LDA predicts that a Zr-for-Ti substitution in TiB2 (P-3m1) (1/18 substitution) (remark: doubtful: it includes the strain energy of another functional's geometry) has a substitution energy E_sub of 0.8 eV.
HSE06 gives a Li-for-Al substitution in B2 RuAl (1/16 substitution) a substitution energy E_sub of 3.2 eV.
HSE06 gives a Sc-for-Ba substitution (10-fold site) in Ba2CdS3 (Pnma) (1/16 substitution) (remark: doubtful: it includes the strain energy of another functional's geometry) a substitution energy E_sub of 2.6 eV.
rVV10 predicts that Bi substituting for Si in SrSiO3 (Pm-3m) (1 in 8) (remark: doubtful: it includes the strain energy of another functional's geometry) has a substitution energy E_sub of 4.2 eV.
OFR2 gives a Ga-for-Sn substitution (site 1 of 2) in Sn2GeSi11 (Cm) (1/6 substitution) (remark: doubtful: it includes the strain energy of another functional's geometry) a substitution energy E_sub of -0.4 eV.
PBEsol gives an Au-for-Pd substitution in BaPd3Ga2 (P6/mmm) (1/18 substitution) a substitution energy E_sub of 0.7 eV.
r2SCAN predicts that an Os-for-Re substitution (site 2 of 3) in Cs4Re6Se13 (C2/c) (1/12 substitution) has a substitution energy E_sub of 1.3 eV.
r²SCAN+SOC gives a Ba-for-K substitution in K2SrCd2O4 (C2/m) (1/6 substitution) a substitution energy E_sub of -1.7 eV.
rVV10 predicts that a Se-for-I substitution in BeZnI4 (C2) (1/24 substitution) (remark: doubtful: it relaxed to a cell whose proportions differ from the given one's by over 8%) has a substitution energy E_sub of 1.6 eV.
SCAN+rVV10 gives Ir substituting for Co (site 1 of 2) in LaYCo2 (C2) (1 in 14) (remark: doubtful: it includes the strain energy of another functional's geometry) a substitution energy E_sub of -1.8 eV.
r²SCAN+rVV10 gives a Li-for-Zn substitution (site 1 of 2) in MgHgZn2Te4 (I-4) (1/8 substitution) (remark: doubtful) a substitution energy E_sub of -0.1 eV.
HSE06 gives a Cr-for-Pd substitution in 1T-PdTe2 (1/9 substitution) a substitution energy E_sub of 0.1 eV.
PBEsol predicts that Ga substituting for Sn in MgTl2SnTe4 (I-42m) (1 in 4) has a substitution energy E_sub of 0.1 eV.
HSE06 gives S substituting for Br (site 3 of 4) in Sc7CBr12 (R3) (1 in 24) (remark: doubtful: the cells may be in different spin or electronic states, so their differences needn't come from the stated change) a substitution energy E_sub of 0.0 eV.
r²SCAN+D3(BJ)+SOC gives a Bi-for-Hf substitution (site 1 of 2) in Hf2ZrTaS8 (P2/m) (1/4 substitution) a substitution energy E_sub of 5.8 eV.
r2SCAN gives a Cd-for-Cu substitution in Pt7Cu (Fm-3m) (1/4 substitution) a substitution energy E_sub of -0.6 eV.
rVV10 gives V substituting for Sn (site 2 of 2) in SnS2 (R-3m) (1 in 12) a substitution energy E_sub of -0.8 eV.
PBEsol predicts that an As-for-S substitution in LiLuS2 (R-3m) (1/14 substitution) has a substitution energy E_sub of 3.3 eV.
MACE-MPA-0 (machine-learned potential) gives a Ge-for-Al substitution in CdAl2Te4 (P-42m) (1/8 substitution) a substitution energy E_sub of 1.4 eV.
r2SCAN predicts that a P-for-O substitution (site 1 of 4) in PbB4O7 (Pmn2_1) (1/28 substitution) has a substitution energy E_sub of 7.4 eV.
r²SCAN+rVV10 gives Fe substituting for Mo (site 3 of 4) in Mo2SSe3 (Pmm2) (1 in 8) a substitution energy E_sub of 2.8 eV.
r2SCAN gives Li substituting for Mg in MgPt3 (Cmmm) (1 in 8) a substitution energy E_sub of 0.4 eV.
vdW-DF3-opt1 gives a Cd-for-Zn substitution (site 1 of 2) in Zn2In2S5 (R3m) (1/8 substitution) a substitution energy E_sub of 0.4 eV.
OFR2 predicts that Ag substituting for Hf (14-fold site) in Hf3AlN (Cmcm) (1 in 18) (remark: doubtful: it includes the strain energy of another functional's geometry) has a substitution energy E_sub of 2.8 eV.